DFT results

In5GaTe4Se2, two-dimensional crystal, under an in-plane biaxial strain of +2% | GGA-PBEsol | energy relative to the unstrained cell 4.828 meV/atom | mean in-plane stress, positive in tension 1.181 N/m
Fe (Fm-3m) | GGA-PBE (remark: doubtful: it includes the strain energy of another functional's geometry) | energy relative to the bcc structure 138.9 meV/atom